{"formula": "lutetium monosilicide (LuSi)", "sg": "Cmcm", "case": "random substitution of silicon by lutetium, Si-site fraction 12%, overall site fraction 6.2/100", "xc": "PBEsol", "remark": "many defects may have changed form on relaxing; a cell changed shape, which a film might not allow", "typical Si–Si nearest-neighbor distance [Å]": 2.47, "typical distance d(Si–Lu) to the closest Lu atom [Å]": 2.81, "typical Lu–Lu nearest-neighbor distance [Å]": 3.17}